Formula; Symmetry; Case; Functional; Remark; Result; measured
zinc-blende BeSe; F-43m; -; r2SCAN meta-GGA; -; "density 4.25 g/cm³; energy above competing phases -939 meV/atom; cohesive energy 4.10 eV/atom"; density = 4.315 g/cm³ (sphalerite), cohesive energy = 725 kJ/mol (heats of formation)
barium technetium oxide Ba3Tc2O8; R-3m, No. 166; (01-15) facet; r2SCAN meta-GGA; -; surface energy 0.55 J/m²; -
MgZnNiMnTi4O12; P1, No. 1; -; r2SCAN+U; -; energy of formation -2.81 eV per atom; -
AgCu2AsTe4; I-4, No. 82; -; HSE06 hybrid DFT; -; theoretical band gap 0.00 eV; -
intermetallic GdPd2Ga; Pnma, No. 62; -; r2SCAN meta-GGA; -; "density 9.88 g/cm³; energy above competing phases -16 meV/atom; cohesive energy 4.65 eV/atom; states at Fermi level 0.52 per eV per atom"; -
OsSi15B8P8; C2, No. 5; -; r2SCAN meta-GGA; -; net moment 0.00 μB per atom; -
Ag16SnGe7O24; P1, No. 1; -; HSE06 hybrid DFT; -; theoretical band gap 1.40 eV; -
scandium zirconium nitride ScZrN2; P4/mmm, No. 123; -; r2SCAN+rVV10; -; energy of formation -2.19 eV per atom; -
LaP7; P21/c; Ge on P's site; r2SCAN, against HSE06's band edges; -; "defect's donor level, below the conduction-band bottom 1.12 eV; defect's acceptor level, above the valence-band top 0.43 eV; defect's deepest level, from the nearer band edge 0.43 eV; peak of the defect's emission 0.84 eV; defect's classical barrier to capture 1.02 eV"; -
Zn2Ni3SbO8(01-12) surface; R-3m, No. 166; -; r2SCAN meta-GGA; -; adsorption energy of H by r2SCAN -1.23 eV; -
intermetallic LiNi3Ga; Pnma, No. 62; -; r2SCAN meta-GGA; -; "density 7.53 g/cm³; energy above competing phases 61 meV/atom; cohesive energy 3.86 eV/atom; states at Fermi level 0.58 per eV per atom"; -
h-YInO3; -; -; G₀W₀@r2SCAN (with r2SCAN's spin-orbit coupling added); -; "theoretical least direct gap by G0W0 with spin-orbit coupling 4.32 eV; theoretical excess of the least direct gap over the band gap by G0W0 with spin-orbit coupling 0.31 eV"; -
intermetallic Co17Ni12; I-43m, No. 217; -; r2SCAN meta-GGA; -; "largest atomic moment 2.04 μB; magnetisation 1.48 T; size of the spin polarisation at Fermi level 71 %; lead of parallel spins over the best other order 33 meV per magnetic atom"; -
barium vanadium oxide Ba2V2O7; P-1, No. 2; (010) facet; the study of adsorption in HSE06+D4 (starting from r2SCAN's structures); -; adsorption energy of H by HSE06+D4 -0.19 eV; -
Ho3CO2; C2/c; (10-1) surface; r2SCAN meta-GGA; -; surface energy 1.22 J/m²; -
Cu10Hg3Zn2Sn5S20; C2, No. 5; -; r2SCAN meta-GGA; -; "shear modulus 27 GPa; Young's modulus 73 GPa"; -
Sr3Ga3N5; P-1; -; r2SCAN meta-GGA; -; net moment 0.00 μB per atom; -
Heusler Ni2MnSn(331) surface; Fm-3m, No. 225; -; r2SCAN meta-GGA; -; surface energy 1.48 J/m²; -
intermetallic Ca3Cu3Ga8(130) surface; Immm, No. 71; -; r2SCAN meta-GGA; -; surface energy 1.01 J/m²; -
C5H8O4; P21/c, No. 14; -; HSE06 hybrid DFT; -; theoretical band gap 4.83 eV; -
Hf2Ti2N3; R-3m; -; r2SCAN meta-GGA; -; net moment 0.00 μB per atom; -
aurihydrargyrumite (Au6Hg5); -; -; r2SCAN meta-GGA; -; "shear modulus 22 GPa; Young's modulus 62 GPa"; -
Ge5Te6; C2/m; -; r2SCAN meta-GGA; -; energy of formation 0.01 eV per atom; -
monoclinic double perovskite Sr2SmNbO6; -; -; r2SCAN meta-GGA; 4f levels left out; "theoretical least direct gap 3.86 eV; theoretical band gap with spin-orbit coupling 3.75 eV"; -